Formula, Symmetry, Case, Functional, Remark, E_surf [J/m2]
TiSiN₂O (010) surface, "Cc, #9", t_film = 11.6 Å, PW91, doubtful: it includes the strain energy of another functional's geometry, 1.6